Computed values

Formula  Space group  Method  Bulk modulus K [GPa]
ScTi4N6  Cmcm  r2SCAN meta-GGA  245
BiAu2Dy5  I4/mcm, tetragonal  r2SCAN meta-GGA  67
Rb2GeSi3O9  P63/m, hexagonal  r2SCAN meta-GGA  94
MnNiIr2  P4/mmm  r2SCAN meta-GGA  264
Pt9Y2La  R-3m, rhombohedral  r2SCAN meta-GGA  185
Ti6CO2N3  C2/m, monoclinic  r2SCAN meta-GGA  260
CuPd3Ti2  P4mm, tetragonal  r2SCAN meta-GGA  174
Ba3Ni6V2O8(AsO4)4  P1  r2SCAN+U  71
ZnPtIrLa2  P4/nmm, tetragonal  r2SCAN meta-GGA  76
Pd5ZrP  P4/mmm, tetragonal  r2SCAN meta-GGA  180
Ba2SnBiP  P21/m  r2SCAN+rVV10  28
α-lithium uranyl phosphate  P-1, triclinic  r2SCAN meta-GGA  49